Computed values

S2Se8Zr5 (C2/m, monoclinic), neutral Se vacancy (site 4 of 4), 30-atom supercell, referenced to the pure elements
functional: r2SCAN+D3(BJ)
formation energy: 3.57 eV

Ca3MgO4 (P4/mmm, tetragonal), neutral antisite Mg on the Ca sublattice (site 2 of 2), 32-atom supercell, referenced to the pure elements
functional: r2SCAN meta-GGA
formation energy: 0.79 eV

MgPdPt6 (Fm-3m, cubic), neutral antisite Pt on the Pd sublattice, 32-atom supercell, referenced to the pure elements
functional: HSE06 hybrid DFT
remark: doubtful: it includes the strain energy of another functional's geometry
formation energy: 0.04 eV

In4MgSe8Sn (R3m, rhombohedral), neutral antisite Sn on the Se sublattice (next to 3 In and 1 Mg), 28-atom supercell, referenced to the pure elements
functional: HSE06 hybrid DFT
remark: doubtful: it includes the strain energy of another functional's geometry
formation energy: 2.67 eV

Co2NiAl3 (P3m1), neutral Ni vacancy, 54-atom cell, from the pure elements
functional: GGA-PBEsol
formation energy: 1.49 eV

AlGa2N3 (Pm, monoclinic), neutral Ga vacancy (site 1 of 4), 48-atom supercell, referenced to the pure elements
functional: PET-OMat-S (machine-learned potential)
formation energy: 7.26 eV

CCrN4Ti4 (C2/m, monoclinic), neutral Ti vacancy (next to 2 C and 4 N), 30-atom supercell, referenced to the pure elements
functional: r2SCAN meta-GGA
remark: not the ground state
formation energy: 4.43 eV

Pd6Ag5Sn (P2/m), neutral Pd-on-Ag antisite (next to 2 Ag, 8 Pd and 2 Sn), 24-atom cell, from the pure elements
functional: HSE06 hybrid DFT
remark: doubtful: it includes the strain energy of another functional's geometry
formation energy: -0.06 eV

HgS4Te4Zn7 (P3m1, trigonal), neutral Cu in an interstitial position, 48-atom supercell, referenced to the pure elements
functional: r2SCAN meta-GGA
formation energy: 1.18 eV

MgBiO3 (R-3), neutral H interstitial, 70-atom cell, from the pure elements
functional: r2SCAN+D3(BJ)-ATM
formation energy: -0.76 eV

Ca3Cu2Sb4Zn2 (P-3m1, trigonal), neutral antisite Zn on the Sb sublattice (4-fold site), 44-atom supercell, referenced to the pure elements
functional: PET-MAD-S 1.6 (machine-learned potential)
formation energy: 1.98 eV

Al9CoMoRu (P1, triclinic), neutral antisite Mo on the Al sublattice (site 3 of 5), 36-atom supercell, referenced to the pure elements
functional: PET-OMat-S (machine-learned potential)
formation energy: 0.78 eV

AgNaO (Cmme, orthorhombic), neutral Na vacancy, 24-atom supercell, referenced to the pure elements
functional: GGA-PBEsol
formation energy: 2.41 eV

Au6Sr2Zn3 (R-3c, rhombohedral), neutral Zn vacancy, 44-atom supercell, referenced to the pure elements
functional: vdW-DF-C09
remark: doubtful: it includes the strain energy of another functional's geometry
formation energy: 1.45 eV

N2SSbTi4 (P-6m2, hexagonal), neutral Sb vacancy, 32-atom supercell, referenced to the pure elements
functional: DFT-LDA
remark: doubtful: it includes the strain energy of another functional's geometry
formation energy: 1.75 eV

AlCoMo3Nb3 (R3, rhombohedral), neutral N in an interstitial position, 32-atom supercell, referenced to the pure elements
functional: GGA-PBEsol
formation energy: -1.04 eV

Al3CuNi (R3m, rhombohedral), neutral Al vacancy (next to 6 Al, 3 Cu and 3 Ni), 35-atom supercell, referenced to the pure elements
functional: N12
remark: doubtful: it includes the strain energy of another functional's geometry
formation energy: 1.70 eV

AlAu3Ba4 (Pmm2, orthorhombic), neutral Ba vacancy (site 4 of 4), 32-atom supercell, referenced to the pure elements
functional: HSE06 hybrid DFT
remark: doubtful: it includes the strain energy of another functional's geometry
formation energy: 1.54 eV

Pt2S2Se4Ta (Cm, monoclinic), neutral Pt vacancy (next to 1 S and 5 Se), 27-atom supercell, referenced to the pure elements
functional: optB88-vdW
remark: doubtful: it includes the strain energy of another functional's geometry
formation energy: 1.37 eV

Nb5P8Ta3 (P1, triclinic), neutral antisite Nb on the Ta sublattice (site 2 of 2), 32-atom supercell, referenced to the pure elements
functional: PET-OMAD-S (machine-learned potential)
formation energy: -0.13 eV

CrCuInS4 (Imma, orthorhombic), neutral In vacancy, 28-atom supercell, referenced to the pure elements
functional: GGA-PBEsol
formation energy: 2.97 eV

Si8TaTi4V3 (Pmm2, orthorhombic), neutral Ti vacancy (site 3 of 4), 32-atom supercell, referenced to the pure elements
functional: r2SCAN meta-GGA
formation energy: 1.93 eV

CrO6OsTl (P312, trigonal), neutral Tl interstitial, 27-atom supercell, referenced to the pure elements
functional: optPBE-vdW
formation energy: -0.21 eV

Ag2Bi2Cs3Rb (Pm, monoclinic), neutral Ag vacancy, 32-atom supercell, referenced to the pure elements
functional: r2SCAN+D3(BJ)
remark: doubtful: the cell isn't fully relaxed
formation energy: 0.77 eV